Calculated properties

Calculations on a (100) slab of C1 Pb3 Si2 [I-4m2, tetragonal] (6.2 Å film) with r2SCAN+rVV10 yield a surface energy σ of 0.47 J/m2.
With DFT (PBEsol), we obtain for a (100) slab of Al2 B1 P3 [I-4m2, tetragonal] (5.4 Å film) a surface energy σ of 1.09 J/m2.
Calculations on a (010) slab of aragonite-type lead carbonate (5.2 Å film) with MACE-MPA-0 (machine-learned potential) yield a surface energy σ of 0.32 J/m2.
Calculations on a (110) slab of potassium iodide [Pm-3m, cubic] (12.3 Å film) with r2SCAN meta-GGA (remark: doubtful: it includes the strain energy of another functional's geometry) yield a surface energy σ of 0.16 J/m2. As measured, KI (Fm-3m) has a surface energy of 0.139 J/m² ((001) face, extrapolated to 0 K, cleavage or contact angle).
Calculations on a (110) slab of C1 N1 Ti2 [P4/mmm, tetragonal] (6.4 Å film) with MACE-MPA-0 (machine-learned potential) yield a surface energy σ of 2.03 J/m2.
With PBEsol+D3(BJ), we obtain for a (110) slab of chalcopyrite silver indium selenide (4.4 Å film) (remark: doubtful: it includes the strain energy of another functional's geometry) a surface energy σ of 0.50 J/m2.
Calculations on the (110) surface of half-Heusler HfPtGe [F-43m] (6.5 Å film) with DFT (PBEsol) yield a surface energy σ of 2.17 J/m2.
With DFT (PBEsol), we obtain for the (101) surface of NiIn2 [I4/mcm] (10.5 Å film) (remark: doubtful: it includes the strain energy of another functional's geometry) a surface energy σ of 0.99 J/m2.